compound; symmetry; theory; result
tetragonal Rh2CuAl; P4/mmm, #123; GGA-PBEsol; "density of states within about 0.2 eV of the Fermi level 0.996 states/eV per atom; mean Fermi velocity 2.753 10⁵ m/s; shear modulus (Hill average) 88.68 GPa; Young's modulus (Hill average) 234.2 GPa; elastic constant C11 370.2 GPa; elastic constant C12 102.0 GPa"
orthorhombic PtRhCuAl3; Pmm2, #25; r2SCAN-L; density of states within about 0.2 eV of the Fermi level 0.444 states/eV per atom
orthorhombic TaVPt6; Cmmm, #65; HSE06; "density of states within about 0.2 eV of the Fermi level 0.408 states/eV per atom; spin polarisation near the Fermi level 22.22 %; largest spin moment on one atom 1.829 μB"
HfMo5Ga2; P-4m2; HSE12s; density of states within about 0.2 eV of the Fermi level 0.430 states/eV per atom